Within PBEsol+DMFT, Ni₃Fe₂Co [#1] is found to have a calculated energy gap of 0.00 eV.
Within optB88-vdW, In_Si (9-fold site) in LaNi₆Si₄ [#187] (1/12 substitution) (remark: doubtful: it includes the strain energy of another functional's geometry) is found to have a substitutional energy of 1.53 eV.
Within HISS, W substituting for Si in Ba3SiO5 [I4/mcm] (1 in 4) is found to have a calculated width of the largest electronic gap close to E_F of 2.944 eV and a calculated energy gap between occupied and unoccupied states of 2.944 eV.
Within r²SCAN, MgCd2Hg2S5 [I-4m2] is found to have a directionally averaged hole effective mass (harmonic mean) of 0.326 m_0.
Within r²SCAN-L, Hᵢ⁰ in V₃P [#82] (supercell of 32 atoms) is found to have a DOS near E_F (about ±0.4 eV) of 0.818 states/eV per atom.
Within MACE-MPA-0 (machine-learned potential), a neutral Pt-on-Nb antisite in Nb2PtPd9 [P4/mmm] (24-atom cell, from the pure elements) is found to have a formation energy of 1.14 eV.
Within PBEsol+D3(BJ), a Bi atom occupying an Al lattice site in chalcopyrite CuAlSe₂ [I-42d, #122] (on 1 of 8 sublattice sites) is found to have a calculated width of the largest electronic gap close to E_F of 0.888 eV and a calculated energy gap between occupied and unoccupied states of 0.888 eV. As measured, undoped CuAlSe2 (I-42d) has a band gap of 2.67 eV (direct).
Within r²SCAN, In_Pd (site 1 of 4) in Pd₉CuSn₂ [#123] (1/18 substitution) is found to have a DOS near E_F (about ±0.4 eV) of 0.582 states/eV per atom.